r2SCAN+rVV10 predicts that P6/mmm TaB2(10-12) on F-43m BP(110) (remark: this method failed a lab check: work of separation) has a work of separation of 2.51 J/m^2.
r2SCAN+rVV10 predicts that a P6/mmm YB2 (10-11)/P63/mmc Zr2InN (0001) junction has a work of separation of 3.28 J/m^2, a minimum atom–atom distance between film and substrate of 2.43 Å and a ΔΦ (YB2 relative to Zr2InN) of -1.27 eV.
r2SCAN+rVV10 gives a Pm-3m FeCo (110)/Pn-3m SiC2N4 (110) junction (remark: this method failed a lab check: work of separation) a work of separation of 0.978 J/m^2.
r2SCAN+rVV10 gives a P41212 Ti5Si4 (001)/Fm-3m LiI (100) junction (remark: this method failed a lab check: work of separation) a work of separation of 0.656 J/m^2.
r2SCAN+rVV10 predicts that Fm-3m TiN(100) on R-3c Ni3C(10-14) has a work of separation of 3.03 J/m^2, a minimum atom–atom distance between film and substrate of 1.82 Å and a ΔΦ (TiN relative to Ni3C) of -1.48 eV.
r2SCAN+rVV10 gives P42/mnm SnO2(100) on Fd-3m Si(110), fit 2 a work of separation of 2.96 J/m^2, a minimum atom–atom distance between film and substrate of 1.66 Å and an interfacial dipole of 0.641 eV.
r2SCAN+rVV10 gives Fm-3m Mg2Si(110) on F-43m YNiSb(110) a work of separation of 1.96 J/m^2, a minimum atom–atom distance between film and substrate of 2.31 Å and an interfacial dipole of 0.0455 eV.
r2SCAN+rVV10 predicts that a Pnma SnS (100)/Pnma SnSe (100) junction, fit 2 has a work of separation of 0.361 J/m^2, a minimum atom–atom distance between film and substrate of 3.37 Å and an interfacial dipole of -0.0738 eV.
r2SCAN+rVV10 gives a Pm-3n Nb3Pt (110)/Pnma Rb2ZnCl4 (010) junction (remark: this method failed a lab check: work of separation) a work of separation of 1.03 J/m^2.
r2SCAN+rVV10 predicts that a P4mm BaTiO3 (110)/I4/mmm Ba2ZrO4 (001) junction has a work of separation of 0.714 J/m^2, a minimum atom–atom distance between film and substrate of 2.53 Å and an interfacial dipole of 1.13 eV.
r2SCAN+rVV10 predicts that a P42/mnm TaO2 (100)/P21/c MoO2 (100) junction has a work of separation of 3.08 J/m^2, a minimum atom–atom distance between film and substrate of 1.94 Å and a ΔΦ (TaO2 relative to MoO2) of 0.510 eV.
r2SCAN+rVV10 gives a P42/mnm ZnF2 (100)/Immm Rb2PtS2 (001) junction, fit 2 a work of separation of 0.379 J/m^2, a minimum atom–atom distance between film and substrate of 2.71 Å and an interfacial dipole of 2.61 eV.